Simulation summary

We ran DFT (r2SCAN) on the Ta3Ga2 (100) surface in No. 127 and found that its surface energy is 2.6 J/m². We ran DFT (r2SCAN) on the infinite-layer SrFeO2 (001) surface and found that its surface energy is 1.2 J/m². When the BaTe3 (301) surface in No. 113 is calculated with DFT (r2SCAN) (remark: perhaps lowered by a distortion), the surface energy is 0.3 J/m². We ran DFT (r2SCAN) on the Ti4MoCo (103) surface in No. 38 and found that its surface energy is 2.2 J/m². When the (301) surface of Bi12ZrO20 in I23 is calculated with DFT (r2SCAN), the surface energy is 0.6 J/m². We ran DFT (r2SCAN) on the Be2TeSe (110) surface in No. 122 and found that its surface energy is 0.5 J/m². When the thiospinel CuTi2S4 (310) surface in No. 227 is calculated with DFT (r2SCAN), the surface energy is 0.7 J/m². We ran DFT (r2SCAN) on the KCa5Mg5AlSi12O36 (110) surface in No. 5 and found that its surface energy is 1.1 J/m². We ran DFT (r2SCAN) on the NdFe2Ge2 (104) surface in No. 139 and found that its surface energy is 1.3 J/m². When the (100) surface of CaTi2SnO6 in Amm2 is calculated with DFT (r2SCAN), the surface energy is 1.0 J/m². When the P2Cl4 (10-1) surface in No. 2 is calculated with r2SCAN+rVV10, the surface energy is 0.1 J/m². When the (011) surface of LiAgO2 in P21/c is calculated with DFT (r2SCAN), the surface energy is 1.2 J/m². When the MnPd2 (010) surface in No. 62 is calculated with DFT (r2SCAN), the surface energy is 1.7 J/m². When the BaLa8CoSi6O26 (10-12) surface in No. 143 is calculated with DFT (r2SCAN), the surface energy is 1.0 J/m². We ran DFT (r2SCAN) on the Zr5Sn4 (10-10) surface in No. 193 and found that its surface energy is 1.4 J/m². We ran r2SCAN+rVV10 on the AgFe2GaTe4 (112) surface in No. 121 and found that its surface energy is 0.5 J/m².